r²SCAN-L predicts that Ge2Sn3S2Se8 (P3m1) (remark: doubtful: it includes the strain energy of another functional's geometry) has a ΔH_f of -0.29 eV/atom.
DFT-HSE06 gives Cd7BeS6Se2 (P3m1) a calculated E_gap of 1.70 eV.
MS-PBEl gives Mn2PdAl3 (P4/mmm) (spins alternating (100) planes) a total magnetic moment per atom of 0.00 μ_B/atom.
LAK predicts that MgPd2Ga (Fm-3m) has a ΔH_f of -0.63 eV/atom.
rev-vdW-DF2 predicts that TlGaSeTe (P-6m2) (ε_biax = -1.5% in the (0001) plane) has a calculated E_gap of 0.00 eV.
PET-OMat-S (machine-learned potential) predicts that Re3Pt12Cu (P4/mmm) has a cell volume per atom of 15.3 Å³ per atom.
DFT-r2SCAN predicts that Mg2Ga2O5 (P63/mmc) has a ΔH_f of -2.43 eV/atom.
DFT-HSE06 predicts that Cs2RbTl3I6 (C2/m) (ε_biax = -2.4% in the (001) plane) has a longest Cs–neighbour distance in the first coordination sphere of 3.821 angstrom and a strain component in the direction normal to (001) of 2.925 %.
DFT-PBEsol gives BaSrNiSbO6 (F-43m) (-1% biaxial strain in the (001) plane) a cell volume per atom of 12.2 Å³ per atom.
DFT-HSE06 predicts that Ca2GeO4 (Ama2) has a calculated minimum direct energy gap of 5.231 eV.
DFT-PBEsol predicts that Co2InAg3Cu4 (Amm2) has a D(E) averaged from about 0.2 eV below to about 0.2 eV above E_F of 0.737 states/eV per atom, a near-E_F spin polarization of -54.59 % and a highest spin magnetic moment among all atomic sites of 1.516 Bohr magnetons.
DFT-PBEsol predicts that AlGaTeSSe (Pc) has a cell volume per atom of 28.1 Å³ per atom.
DFT-HSE06 gives CaPdPO6 (P312) a calculated E_gap of 0.00 eV.
optB86b-vdW gives PdSe (R-3m) a D(E) averaged from about 0.2 eV below to about 0.2 eV above E_F of 0.575 states/eV per atom and an average electron speed at the Fermi level of 6.421 10⁵ m/s.
DFT-PBEsol gives FeCo2Ni2Pt (Amm2) (ordered Amm2 structure with 71% unlike-atom pairs) a cell volume per atom of 11.4 Å³ per atom.
DFT-r2SCAN predicts that RbBe4P3 (R-3m) has a hole effective mass (harmonic mean over directions) of 0.418 mₑ.